Crystal  Symmetry  Functional  Remark  Mixing enthalpy with respect to Fm-3m MgO and Fm-3m ZnO [meV atom⁻¹]
cubic Mg3ZnO4  Pm-3m  HSE06 hybrid DFT  doubtful: it includes the strain energy of another functional's geometry  -2.396
tetragonal MgZnO2  P4/mmm  WC  -  -14.04
cubic MgZn3O4  Pm-3m  PBE+D3(BJ)  doubtful: it includes the strain energy of another functional's geometry  -3.514